Simulation summary

HSE06 ΔSCF on r²SCAN+rVV10 geometries gives a C atom (in CH3Ga; bonded to 3 H and Ga) of the adsorbed product of the step O-H* + O-GaMe2* → (O)2GaMe* + CH4 (earlier: GaMe3 binds at O-H and loses Me as CH4) on hydroxylated wurtzite ZnO(0001) with a bridging OH density of 5.6 × 10¹⁴ cm⁻² (0.92 nm⁻² coverage) (remark: not checked against measurements; the slab has an unscreened polarization field; the product may have lower forms) a C 1s binding energy shift with respect to C bound to 3 H and one Ga in gaseous trimethylgallium of -2.26 eV.
r²SCAN+rVV10 gives polar orthorhombic (Pca21) Hf0.5Zr0.5O2 with Y on 6.25% of the cation sites and Ta on 6.25% of the cation sites (clamped to the polar phase's (001) plane at 0% biaxial strain, in its own lowest orientation, one quasi-random Hf14Zr14Y2Ta2O64 cell) an effective coordination of Y atoms of 6.8, an average length of bonds to Y of 2.259 Å, an effective coordination of Hf atoms of 6.7, an average length of bonds to Hf of 2.132 Å, an effective coordination of Zr atoms of 6.7 and an average length of bonds to Zr of 2.146 Å.
r2SCAN meta-GGA predicts that Pt2Si (space group I4/mmm) (in tension along [100], other stresses relaxed) (remark: this method missed its lab check) has a normalised ideal strength σid/E of 0.096.
transition-state theory with Eckart tunneling on ωB97M-V//ωB97X-D3(BJ) gives the gas-phase protolysis of the Ta–Cp bond in TaCp(CO)4 by PH3, giving Ta(PH2)(CO)4 + CpH (remark: this method missed its lab check on rates) a log10 per-collision reaction probability (HPL, 100 °C) of -35.7, a log10 per-collision reaction probability (HPL, 200 °C) of -29.1, a log10 per-collision reaction probability (HPL, 300 °C) of -24.7 and a log10 per-collision reaction probability (HPL, 400 °C) of -21.7.